Simulation summary

[HSE] oxygen vacancy near the a-Al2O3/a-InGa3Zn2O8 interface, 3.2 Å from interface 1 in a-Al2O3, coordinated by 4 Al (remark: one site in one model; one charge is only metastable; this method missed its lab check; includes rebonding): vertical transition level relative to the a-InGa3Zn2O8 valence band maximum, q = 0 → +1 = 2.14 eV, energy gained by relaxing the defect in charge state +1 from the geometry of charge state 0 = 1.76 eV, mass-weighted displacement ΔQ between charge states +1 and 0 = 5.3 amu^½ Å
[HSE] oxygen vacancy near the a-HfO2/a-InGa3Zn2O8 interface, 0.7 Å from interface 2 in a-InGa3Zn2O8, coordinated by 1 Ga, 1 Hf and 1 Zn (remark: one site in one model; one charge is only metastable; not converged with the cell's size; a lower structure may be missing; this method missed its lab check; includes rebonding): vertical transition level relative to the a-InGa3Zn2O8 valence band maximum, q = +1 → +2 = 1.60 eV, energy gained by relaxing the defect in charge state +2 from the geometry of charge state +1 = 2.31 eV, mass-weighted displacement ΔQ between charge states +2 and +1 = 24.2 amu^½ Å